Calculated properties

Q: What does LAK on r2SCAN geometries give for an O atom (of a hydroxyl; neighbours Zn at 1.97 Å (which has 4 O), Zn at 1.99 Å (5 O), Zn at 2.02 Å (3 O); H at 1.014 Å; 1.01 Å from the defect) at interstitial H (charge -1; as a hydroxyl; nearest metals Zn at 2.2 Å, Zn at 2.3 Å, Zn at 2.4 Å, Zn at 2.6 Å and In at 2.8 Å) in amorphous In-Zn-O with In:Zn = 1:3 (remark: such values missed their lab check; a learned potential made the glass; it may ionize in a larger cell; metals trap two of the electrons, and in HSE06 such forms are almost never as stable as charge +1)?
A: The ¹⁷O quadrupolar coupling constant C_Q is -3.41 MHz and the asymmetry parameter of the nuclear quadrupole interaction is 0.57.

Q: What does LC-ωPBE-D3(BJ)/SMD//B3LYP-D4 with no outer waters give for the aqueous conversion of [B(H3SiO4)(OH)3]⁻ (tetrahedral, singlet, ligand bound by 1 O, protonated at O ×3) to [BO(H3SiO4)(OH)]⁻ (trigonal planar, singlet, ligand bound by 1 O, protonated at O ×3) (balanced by liquid water; ligand, in any protonation state: silicate) (remark: not checked against measurements)?
A: The standard Gibbs free energy change at 25 °C is 12.7 kJ mol⁻¹.

Q: What does harmonic transition-state theory on optB88-vdW//rev-vdW-DF2 give for the reaction cyclo[CH(SiH)CHCHCHCH]* → (Cp)* + SiH* on Si-terminated ZrSi2(021) (axes c < a < b) (remark: the same calculation in rev-vdW-DF2 missed its lab check on barriers)?
A: The lg(k_fwd/s⁻¹) at 200 °C is 11.0, the lg(k_fwd/s⁻¹) at 300 °C is 11.5, the lg(k_fwd/s⁻¹) at 400 °C is 12.0 and the log10 of the reverse rate coefficient in s⁻¹ per surface site at 300 °C, for unit coverages of the reacting species is 6.1.

Q: What does rev-vdW-DF2 give for the band of the twist of NH2 bonded to two Si (mixed with the Mo-N stretch of N bonded to Mo and Si; the higher in wavenumber of 2 such; one mode per cell) at the reacting site after the step N-MoF5* + NH3 → N-MoF4(NH2)* + HF (earlier: MoF6 binds at N-H and loses F as HF; one surface proton had also moved) on β-Si3N4(0001) with 6.0 NH2 and 6.0 NH per nm² (1.5 nm² cell) (remark: such values missed their lab check in r2SCAN+rVV10; the product may have lower forms)?
A: The harmonic normal-mode frequency is 1105 1/cm.

Task: estimate the r2SCAN-D4//ωB97X-D3(BJ) result for the gas-phase dissociation SiH3(Me-amd) → SiH3 + Me-amd (Me-amd: N,N'-dimethylacetamidinato) (remark: not checked against measurements).
Answer: bond dissociation energy (BDE) at 0 K 3.55 eV

Q: What does scalar-relativistic MP2 give for an isolated neutral Si–Si atom pair (lowest-lying state found, measured from the free-atom dissociation limit) (remark: not checked against measurements)?
A: The pair interaction energy at an interatomic distance of 0.125 Å is 10029.9 eV, the pair interaction energy at an interatomic distance of 0.15 Å is 7379.3 eV, the pair interaction energy at an interatomic distance of 0.2 Å is 4321.1 eV, the pair interaction energy at an interatomic distance of 0.25 Å is 2715.0 eV, the pair interaction energy at an interatomic distance of 0.3 Å is 1814.3 eV and the pair interaction energy at an interatomic distance of 0.35 Å is 1283.3 eV.

Q: What does rev-vdW-DF2 on r2SCAN+rVV10 geometries give for isolated W atom on substrate-free 1H-MoS2 single layer with two side-by-side through-thickness S divacancies (remark: not checked against measurements; leaving the opening costs more)?
A: The activation energy for penetration of the sheet from the site where it lands is 1.71 eV and the through-sheet diffusion barrier from the deepest site is 1.95 eV.

Q: What does HISS give for defect complex of Sn_In and H near the interface of amorphous Al2O3 on amorphous In3GaZn2O8 (6.6 Å into the a-In3GaZn2O8 from interface 1) (remark: one site in one model; not checked against measurements)?
A: The dissociation energy for release of a free H atom, E_F = E_VBM of a-In3GaZn2O8 is 5.70 eV, the binding energy with respect to atomic H (positive = exothermic binding) at E_F = E_V + E_g/2 of amorphous In3GaZn2O8 is 4.10 eV and the detachment energy of hydrogen as a free atom when the Fermi level lies at the conduction band edge of amorphous In3GaZn2O8 is 2.51 eV.

Q: What does r2SCAN+rVV10//rev-vdW-DF2 give for the surface step RuH* + H* → Ru* + H2* over Al-terminated RuAl(100) (remark: this method puts whole depositions too far uphill)?
A: The reaction energy with each species adsorbed separately is 0.64 eV.

Task: estimate the RPBE result for oxygen vacancy near the interface of germanium (001) with Al2O3 (0.4 Å into the amorphous Al2O3 from interface 1, the upper (001) face of Ge against Al2O3, total charge 0, reaction: among the atoms of the O vacancy + H2, a step that breaks Ge-H, Ge-H and Al-O and forms Ge-H, Ge-H, Ge-O, O-Al, Al-O and Al-H) (remark: one path at one site in one model; a more direct path may be much lower; not checked against measurements).
Answer: forward barrier height 0.75 eV and barrier height for the reverse reaction 0.60 eV

Q: What does r2SCAN+rVV10 give for tricarbonyl(trimethylenemethane)ruthenium adsorbed on a full inhibitor layer of 1-hexyne (bound by BuCCH → C6H9* + ½ H2; 5.6 per nm²), less one molecule per cell, on clean (100) surface of TiN (lateral cell area: 1.78 nm²)?
A: The shortest H···H distance between the molecule and an inhibitor is 2.30 angstrom, the h(Ru) of the precursor above the uppermost heavy atom of the unperturbed layer is 1.8 angstrom and the net Bader charge on the adsorbed molecule is -0.02 e.

Task: estimate the HSE06 (partly with r2SCAN force constants) + T-matrix and Boltzmann transport result for a nitrogen-for-oxygen substitution in corundum-type Ga2O3 (1×10²⁰ cm⁻³ of defects in the -1 charge state, neglecting phonon-carrier scattering) (remark: the same calculation in r2SCAN missed its lab check on dopants that give free carriers; the defect's scattering is probably a little low).
Answer: phonon thermal conductivity normal to the c-axis at 300 K 13.9 W/mK and lattice thermal conductivity along the c axis at 300 K 15.3 W/mK

Q: What does rev-vdW-DF2//r2SCAN+rVV10 give for the reaction HCl(g) → HCl(surface, split or whole) on amorphous InGaZnO4 with 6.0 HCl nm⁻² adsorbed on the clean surface (lateral cell area of 1.16 nm²) (remark: not checked against measurements; a rebuilt layer, which a real surface needn't reach; one patch of a glass that a learned potential made)?
A: The mean ΔE_rxn from zero up to this coverage is -1.72 eV and the mean reaction energy between 3.4 nm⁻² and this coverage is -1.30 eV.

Task: estimate the RPBE on rescaled r2SCAN geometries result for one additional H atom incorporated in an amorphous WN matrix (in one cell, at the highest saddle of the easiest endless path, with nearby atoms N 1.42, W 1.83, W 2.03 Å away, without zero-point energy) (remark: not checked against measurements; for H in metallic glasses such barriers are mostly above the measured ones; a learned potential made the glass).
Answer: activation energy Q_p for permeation from gaseous H2 on a per-atom basis 1.05 eV and diffusion barrier 1.16 eV

Q: What does hybrid DFT (HSE06) give for F on O's site next to interstitial H in monoclinic HfO2 [P21/c] (on the O site with 3 Hf neighbours at a mean 2.08 Å, net spin 0 μB at charge 0 and 1 μB at charge -1) (remark: one charge is never the lowest (negative U))?
A: The mass-weighted structural difference ΔQ = (Σ m_i ΔR_i²)^½ between charge states 0 and -1 is 2.35 amu^½ Å and the maximum atomic displacement between charge states 0 and -1 is 0.20 angstrom.

Task: estimate the TASK result for Mo [Im-3m] (remark: not checked against measurements).
Answer: A_FS (sum of spin-up and spin-down) 50.0 Å⁻², v_F (Fermi-surface average) 10.1 ×10⁵ m/s and electronic density of states at the Fermi energy, N(E_F) 0.525 states/(eV atom)

Q: What does optB88-vdW//rev-vdW-DF2 give for surface decomposition of SiF2I* to SiFI* + F* on the Si termination of tetragonal-phase WSi2(112) (remark: the same calculation in rev-vdW-DF2 missed its lab check)?
A: The activation barrier relative to the adsorbed reactant is 0.44 eV.

Task: estimate the PBEsol ΔSCF on r2SCAN+rVV10 geometries result for a surface O atom (bonded to H, and to C of the adsorbate; accepting an H bond from O, donating an H bond to O; 1.0 Å above the adsorbate-free surface's top heavy atom) beside reacted C2H2 (turned into C2H3O (with OH from the slab, on Si)) on α-cristobalite SiO2(101) with 4.9 single silanols per nm² (coverage 0.61 per nm²) (remark: its lab check passed, but had no case like this; other products may be lower).
Answer: binding energy E_b of the oxygen 1s level with respect to the vacuum level of the surface without adsorbates (calibrated to one measured line) 538.98 eV and O 1s BE shift from the substrate signal 1.04 eV

Task: estimate the ωB97M-V without VV10//ωB97X-D3(BJ) result for gaseous NbCl2 (name: niobium dichloride) (remark: not checked against measurements).
Answer: isotropic static electronic polarizability 11.2 Å³

Q: What does rev-vdW-DF2 give for an adatom of O on the Se face on free-standing monolayer MoSSe (Janus 2H)?
A: The lowest-energy charge state for a mid-gap Fermi level is 0.00 e.

Task: estimate the rev-vdW-DF2 result for the elementary step Mo(H2O)(NH)* → Mo(NH)* + H2O* on the Mo/N termination of β-Mo2N(001).
Answer: breaking Mo-O bond distance at the TS 2.78 angstrom, ν‡ (magnitude of the imaginary frequency, fixed slab) 128 1/cm, q_Bader(ads) at the TS -0.32 e and change in forward activation energy on including zero-point energy -0.03 eV

Task: estimate the transition-state theory on rev-vdW-DF2//r2SCAN+rVV10 result for the reaction Si2H6(g) + H* → Si2H5* + H2(g) (exchange with a surface group; the molecule's Si atom gives one of its own H atoms to the leaving group, and takes the surface's) at a surface Si atom on (111)-oriented Si surface capped with H atoms (periodic cell with a 1.15 nm² cross section) (remark: not checked against measurements).
Answer: log10 of the number of barrier crossings per second per free site from the gas at 1 Torr and 400 °C -8.9, log10 of the number of barrier crossings per second per free site from the gas at 1 Torr and 600 °C -5.7, log10 of the number of barrier crossings per second per free site from the gas at 1 Torr and 800 °C -3.7, log10 of the number of barrier crossings per second per free site from the gas at 1 Torr and 1000 °C -2.2, log10(k/s⁻¹) from the adsorbed state at 400 °C -0.9 and log10(k/s⁻¹) from the adsorbed state at 600 °C 2.5

Task: estimate the rev-vdW-DF2 result for the reaction CO* → C* + O* on Rh(111) precovered with 4.0 C per nm² (1.01 nm² cell) (remark: the layer rearranges into a higher form than its reference, and a lower one may exist).
Answer: breaking C-O bond distance at the TS 1.92 angstrom, ν‡ (magnitude of the imaginary frequency, fixed slab) 427 1/cm, q_Bader(ads) at the TS -0.82 e and change in forward activation energy on including zero-point energy -0.08 eV

Task: estimate the a collision-limit estimate on r2SCAN-D4//PBE0-D3(BJ) result for the gas-phase reaction PbH → Pb + H (remark: not checked against measurements; spin-orbit coupling is treated only roughly).
Answer: upper bound on log10(k∞/s⁻¹) at 200 °C -5.5, upper bound on log10(k∞/s⁻¹) at 300 °C -2.0 and upper bound on log10(k∞/s⁻¹) at 400 °C 0.4